First-principles data

HSE06 hybrid DFT gives oxygen interstitial near the heterointerface of an amorphous Al₂O₃ film on amorphous InGaZn₄O₇ (2.5 Å into the amorphous InGaZn4O7 from interface 2, bonded to 3 In at charge 0, bonded to 3 In at charge -2) (remark: one site in one model; a metastable level; the glass itself may hold the carrier; the defect moves or rebonds away from this site; this method missed its lab check) an Et − Ev (0/-1), a-InGaZn₄O₇ of 2.26 eV, a trap level (0/-1) below EC of a-InGaZn₄O₇ of 0.22 eV, an Et − Ev (0/-1), a-Al₂O₃ of 2.43 eV and a trap level (0/-1) below EC of a-Al₂O₃ of 3.01 eV.

TASK predicts that a single oxygen vacancy flanked by 2 N that substitute for 2 O, near the interface of amorphous HfO₂ on amorphous InGaZn₄O₇ (0.2 Å into the amorphous HfO2 from interface 1) (remark: one site in one model; a metastable level in HSE06; the glass itself may hold the carrier; the defect moves or rebonds away from this site; the same calculation in HSE06 missed its lab check) has an Et − Ev (+4/+3), a-InGaZn₄O₇ of 1.71 eV, an Et − Ev (+3/+2), a-InGaZn₄O₇ of 1.38 eV and an Et − Ev (+2/+1), a-InGaZn₄O₇ of 1.30 eV.